compound & space group & system & theory & theoretical bandgap [eV] \\
\hline
MoPt2 & Immm, #71 & [100] axis strained uniaxially by -1% & r²SCAN & 0.00 \\
MgMnC2O6 & R-3, #148 & - & PBEsol+DMFT & 4.97 \\